Calculated properties

Compound & Space group & System & Functional & Remark & Result \\
\hline
antipolar orthorhombic (Pbca) Hf0.75Zr0.25O2 with Al on 12.5% of the cation sites and compensating vacancies on 3.12% of the O sites & - & stress-free, one quasi-random Hf21Zr7Al4O62 cell & HSE06 on r2SCAN+rVV10 geometries & not checked against measurements & energy relative to the polar orthorhombic Pca2_1 phase 8.2 meV per formula unit \\
gaseous ReF2 & - & name: rhenium difluoride & binary-encounter-Bethe (BEB) theory on G0W0 levels//ωB97X-D3(BJ) & not checked against measurements & peak electron-impact total ionization cross section (TICS) 7.98 Å²; electron energy at the ionization cross section maximum 92 eV \\
the reaction TiCpCl3* → TiCpCl2* + Cl* on Al-terminated γ-TiAl(110) precovered with 7.3 CH3 per nm² & - & 1.37 nm² cell & optB88-vdW//rev-vdW-DF2 & the same calculation in rev-vdW-DF2 missed its lab check on clean surfaces' barriers; the surface itself rearranges; counts from the reactant's rearranged layer; any barrier to entering the layer is left out & transition-state energy relative to the gas-phase reactant 0.02 eV \\
a-TiSi$_{2}$O$_{6}$ & - & one NO molecule, at one cell's bottleneck, in a ring of 3 Ti, 4 Si and 7 O atoms, centred 1.97 Å from the nearest atom of the undisturbed glass, closest contact N to O 2.40 Å & r2SCAN on r2SCAN+rVV10 geometries & not checked against measurements; a learned potential made the glass; the search can miss sites where the gas takes an electron or reacts & bottleneck energy of the easiest permeation path through the glass, relative to the permeant in vacuum 0.79 eV; overall diffusion barrier along the optimal minimum-energy path (MEP) through the glass, referenced to the lowest-energy site 1.02 eV \\
O vacancy with added H near the Al$_{2}$O$_{3}$/GaN(0001) interface & - & interface 1, GaN (0001) (Ga face)/amorphous Al$_{2}$O$_{3}$, d = 4.8 Å into the Al$_{2}$O$_{3}$ & HSE06 & one site in one model; this method missed its lab check & isotropic 27Al hyperfine parameter at the most spin-polarized atom in charge state 0 923.3 MHz \\
the aqueous cleavage of the Si-Si bond of SiF3-SiH2PH2 (a cluster model of phosphorus-doped silicon) by F⁻ & - & 3 further explicit waters, etchant at 1 mol/L, associative path & r2SCAN-D4/SMD//B3LYP-D4 & this method missed its lab check; the change with temperature is unreliable & lg(k/s⁻¹) per bond from Eyring theory at 80 °C and c(etchant) = 1 mol/L 3.7 \\
pristine Ir(111) slab & - & band of the antisymmetric C-H stretch of CH3 bonded to N (the 3rd highest in wavenumber of 3 such; 3 modes per cell) at the reacting site after the step Hf(NMe2)4 → Hf(NMe2)3* + NMe2*, cell area 1.0 nm² & r2SCAN+rVV10 & not checked against measurements; the product may have lower forms & surface-normal component of the infrared intensity per cell 16 km/mol \\
W(001)/orthorhombic Hf$_{0.5}$Zr$_{0.5}$O$_{2}$/W(001) stack with 6.0 extra O atoms per nm² & - & O atom (bonded to 2 Zr at 2.11 to 2.18 Å and 1 W at 2.11 Å; 1.8 Å from the defect's centre; 2.0 Å into the orthorhombic Hf0.5Zr0.5O2 from the electrode's outer plane that the polarization points towards) at an O vacancy (2.1 Å into the orthorhombic Hf0.5Zr0.5O2 from the electrode's outer plane that the polarization points towards) in a stack & r2SCAN ΔSCF & atoms' shifts narrowly missed their lab check; one small model of the interface; the stack has a lower, rebuilt form; the shift's zero is unsure by a few tenths of an eV & O 1s core-level binding energy shift, referenced to the mean line 3 to 5.5 Å from the metal in orthorhombic Hf$_{0.5}$Zr$_{0.5}$O$_{2}$ without the defect -0.32 eV \\
Mg at the Σ19(331)[1-10] STGB in fcc Cu & - & 1 solute atom per 1.11 nm² & PBEsol & only its sign in r2SCAN was checked against measurements & Rice-Wang change in work of separation per solute atom, solute at its most stable site on either fracture surface (negative if embrittling) -0.46 eV \\
single Pt adatom on a pseudomorphic Cu monolayer on Pt(111) & - & - & r2SCAN+rVV10 & the added element's arrangement is assumed & nearest-neighbor Cu distance at the saddle point of the minimum-barrier hop 2.39 angstrom; adatom height at the transition state of the easiest hop, relative to the clean surface's outermost atom 1.57 angstrom; Bader charge at the transition state for the most favourable hop -0.53 e; magnitude of the adatom's Hirshfeld magnetic moment (spin only) at the easiest hop's transition state 0.01 μB \\
one tin atom incorporated on the titanium sublattice of Ti$_{5}$Si$_{3}$ at 3.8 Å below the Si/Ti-terminated (0001) face & - & - & r2SCAN+rVV10 on rescaled rev-vdW-DF2 geometries & the same calculation in rev-vdW-DF2 missed its lab check on pure metals; the slab may have a lower magnetic state & substitution energy referenced to solid α-Sn and solid Ti 2.90 eV \\
hexagonal La2O3 & P-3m1 & Al on La's site next to a vacancy of O, charge -2, spin 1, on the O site with 4 La at a mean 2.39 Å, about C1 symmetry, nucleus: Al with 3 O at 1.83 to 1.86 Å, part of the defect, 3.91 Å from the atom with the most spin & HSE06 & the ground state is unsure; probably depends on the cell's size & ²⁷Al quadrupolar coupling constant 8.58 MHz; asymmetry of the EFG tensor 0.73; net unpaired spin inside the atomic Voronoi polyhedron 0.006 electrons; s contribution to the site's PAW-sphere spin magnetisation 0.001 electrons; p-orbital spin population in the atom's PAW sphere 0.001 electrons \\
Si-H cleavage, Si(GeH$_{3}$)$_{3}$-H cluster for SiGe, F⁻ with NH$_{4}$⁺, aqueous & - & 1 M pre-complexed etchant, +3 explicit H2O, associative route & ωB97M-V/SMD//B3LYP-D4 & this method missed its lab check & effective activation Gibbs energy at 25 °C (maximum rise above the lowest preceding minimum, reactants included) 105.3 kJ mol⁻¹; log10 of the Eyring rate constant per bond (s⁻¹) at 25 °C and 1 M preassociated etchant -5.7 \\
hafnium orthosilicate (HfSiO$_{4}$) & #141 & nitrogen on the oxygen site, net magnetization 1 μB (q = +4), 2 μB (q = +3) & DD-r2SCAN & it has rearranged away from the named sites; the same atoms are lower as another defect; one charge is never the lowest (negative U); the spin is unsure; such values missed their lab check & relaxation energy in charge state +3, from the equilibrium geometry of charge state +4 0.56 eV \\
a-InGaO (In:Ga = 3:1) & - & In atom (bonded to 6 O; to 5 O without the defect; 3.69 Å from the defect) at an O vacancy holding one H (charge +1; as H on metal; the missing O was bonded to 4 In; nearest metals In at 2.2 Å, In at 2.3 Å, In at 2.3 Å, In at 2.4 Å and In at 3.6 Å) & HSE06 on r2SCAN geometries & such values missed their lab check, which had only other elements; a learned potential made the glass; the sign means little, as η is near 1 & ¹¹⁵In nuclear quadrupole coupling constant (C_Q) 186 MHz \\
platinum dialuminide (PtAl$_{2}$) & #225 & one Br atom captured by the Pt monovacancy, Br coordinated by 8 Al, vacancy formation energy included, Br from HBr releasing H$_{2}$, removed Pt referenced to elemental Pt & r2SCAN+rVV10 on rescaled r2SCAN geometries & not checked against measurements & solution energy E$_{sol}$ excluding zero-point energy 2.92 eV; solution energy including r2SCAN zero-point energy 2.91 eV \\
a single Co adatom on Ru(0001) with Sb in a quarter of its top layer & - & - & transition-state theory on r2SCAN+rVV10 with PBEsol's prefactor & not checked against measurements; the slab's magnetism may be an artefact; the added element's arrangement is assumed & single-path hopping rate in the most favorable direction at 25 °C 47 s⁻¹; single-path hopping rate in the most favorable direction at 100 °C 6900 s⁻¹; single-path hopping rate in the most favorable direction at 250 °C 2e+06 s⁻¹; single-path hopping rate in the most favorable direction at 400 °C 4.6e+07 s⁻¹ \\
GeO2 on Ge(001) & - & Ge atom (bonded to 1 O at 1.78 Å and 3 Ge at 2.47 to 2.54 Å; 1.5 Å from the defect's centre; 1.2 Å into the Ge from the interface) at an O vacancy (charge 0; 0.1 Å into the amorphous GeO2 from the interface) in a stack & r2SCAN ΔSCF on HSE06 geometries & atoms' shifts narrowly missed their lab check; one small model of the interface & Ge 2p core-level shift (CLS) referenced to the same atom in the defect-free cell -0.21 eV \\
amorphous In2O3 & - & 11 non-hydroxyl O atoms (those within 4 Å of the defect) at interstitial H (charge -1; as a hydroxyl; nearest metals In at 2.5 Å, In at 2.7 Å, In at 2.9 Å, In at 2.9 Å and In at 3.1 Å) & r2SCAN & not checked against measurements; a learned potential made the glass; the structure isn't a minimum in HSE06; it may ionize in a larger cell; metals trap two of the electrons, and in HSE06 such forms are almost never as stable as charge +1; without the cell's charged background, about 0.2 eV higher per unit of positive charge & mean O 1s binding energy shift in the initial-state approximation, relative to the same atoms without the defect -0.13 eV \\
reaction Al(C2H5)3(g) + NiCp(NO)(g) → NiAl(s) + 5 C2H4(g) + CO(g) + 1/2 N2(g) & - & - & RPBE//rev-vdW-DF2 & this method missed its lab check, putting depositions too far uphill & electronic contribution to the reaction energy -0.18 eV; Gibbs free energy of reaction at 200 °C and 1 bar partial pressure of each gas -3.64 eV; Gibbs free energy of reaction at 300 °C and 1 bar partial pressure of each gas -4.30 eV; Gibbs free energy of reaction at 400 °C and 1 bar partial pressure of each gas -4.94 eV \\
the reaction Rh(acac)(cod)* → Rh(cod)* + acac* on Rh(100) & - & acac: acetylacetonate, cod: 1,5-cyclooctadiene & RPBE//rev-vdW-DF2 & this method puts whole depositions too far uphill & Δ$_{r}$E for separately adsorbed species -0.85 eV \\
MgZn7Se8 & F-43m & interstitial Ti, an ordered alloy & HSE06 & - & nearest-neighbour Ti–Se distance, charge state +3 2.46 angstrom; nearest-neighbour Ti–Se distance, charge state +2 2.72 angstrom; nearest-neighbour Ti–Zn distance, charge state +1 2.69 angstrom \\
clean cobalt (0001) surface & - & reaction TiCl4 → TiCl3* + Cl* (dissociative adsorption), 0.84 nm² surface cell & r2SCAN+rVV10 & - & transition-state interatomic distance of the Ti–Cl bond broken in the reaction 2.67 angstrom; lower-bound estimate of the transition structure's imaginary frequency 35 1/cm \\
zirconium diboride (ZrB$_{2}$) & #191 & C$_\text{i}$ diffusion, via a kick-out step in which C replaces a lattice B atom & RPBE on rescaled r2SCAN geometries & not checked against measurements & classical energy barrier to three-dimensional migration (no ZPE) 2.35 eV; E$_{m}$ for 3D diffusion (incl. r2SCAN ZPE) 2.29 eV \\
H interstitial in amorphous Sn-Zn-O (Sn:Zn = 1:2) & - & 154-atom cell, configuration 3 & r2SCAN & a learned potential made the glass; not checked against measurements & E$_{mean}$ over all O sites − E$_{min}$ (lowest found), charge state +1 0.72 eV; standard deviation of the energy over all O sites, charge +1 0.38 eV \\
beta-silicon nitride & - & boron on the silicon site complexed with titanium on the silicon site, spin-1/2 center with charge 0, near-Cs symmetry & DD-PBE0 on HSE06 geometries & - & combined contribution of all boron atoms to the net spin magnetisation -0.01 electrons; combined contribution of all nitrogen atoms to the net spin magnetisation 1.02 electrons; combined contribution of all silicon atoms to the net spin magnetisation 0.01 electrons; combined contribution of all titanium atoms to the net spin magnetisation -0.01 electrons \\
bilayer WSi$_{2}$N$_{4}$ in the parallel AbBcBbA BcCaCcB configuration & - & biaxial strain ε = +4%, site order: bottom to top, uppercase = anion & rev-vdW-DF2 with spin-orbit coupling & not checked against measurements & E$_{v}$(Γ) vs. top-surface vacuum level -4.876 eV; VBM weight on layer 1 from the bottom 97 %; VBM weight on layer 2 from the bottom 3 %; CBM energy at the K point referenced to the top-surface vacuum level -3.917 eV; layer-projected weight of the conduction band minimum (CBM) on layer 1 from the bottom 0.00 %; layer-projected weight of the conduction band minimum (CBM) on layer 2 from the bottom 100 % \\
Ti-doped ZnO (P63mc, 1.39% of Zn sites substituted, 5.9×10²⁰ cm⁻³) & - & periodically repeated neutral dopants, lattice constants fixed at the undoped r2SCAN values, no SOC & LAK on r2SCAN geometries & not checked against measurements & Fermi energy measured from the bottom of the conduction band in the dopant-free host with as many added electrons and a uniform neutralizing background 1.185 eV \\
In on Al's site near the interface of Al2O3 on As-terminated In0.5Ga0.5As(001) & - & a-Al$_{2}$O$_{3}$, 5.1 Å from interface 1 = upper As-terminated In$_{0.5}$Ga$_{0.5}$As(001) surface in contact with Al$_{2}$O$_{3}$, 5×O coordination & HSE06 & one site in one model; one charge is only metastable; the glass itself may hold the carrier; includes a wider rearrangement of the stack; not converged with the cell's size; this method missed its lab check; includes rebonding & mass-weighted displacement ΔQ between charge states 0 and -1 25.4 amu^½ Å \\
AlOs & #221 & vacancy-mediated rhenium diffusion, on the Al sublattice, in a pair with one Al vacancy & PBEsol on r2SCAN geometries & the same calculation in r2SCAN missed its lab check & activation energy of diffusion at a fixed vacancy concentration 4.99 eV \\
a-GaZnO (Ga:Zn = 1:2) & - & O atom (bonded to 1 Ga and 2 Zn at 1.81 to 1.98 Å) (the lower in coupling of 2 such), undefected host, quenched structure no. 4 & HSE06 on r2SCAN geometries & such values missed their lab check; a learned potential made the glass & ¹⁷O quadrupolar coupling constant C_Q 4.75 MHz \\
amorphous indium gallium zinc oxide with an atomic ratio of In:Ga:Zn = 3:1:2 & - & H on metal at an O vacancy holding one H (charge -1; with two electrons trapped on metals) & HSE06 on r2SCAN geometries & such values missed their lab check, which had only other elements; a learned potential made the glass; most sites may ionize in a larger cell; some sites aren't minima in HSE06; some sites include a lasting rearrangement of the glass; most sites are probably less stable than at charge +1 & ²H nuclear quadrupole coupling constant C_Q (mean absolute value, 22 sites) 0.059 MHz; lowest absolute value of C_Q(²H) across 22 sites 0.038 MHz; unsigned quadrupolar coupling C_Q of the ²H nucleus, greatest value among 22 sites 0.088 MHz; variability (1 SD) in the magnitude of the ²H QCC (C_Q) across 22 sites 0.015 MHz; mean abs(C_Q) of ²H over 5 sites coordinated by 2 In 0.055 MHz; size of the quadrupole coupling C_Q of ²H, mean over the 6 sites where it's bonded to 1 In and 1 Zn 0.062 MHz \\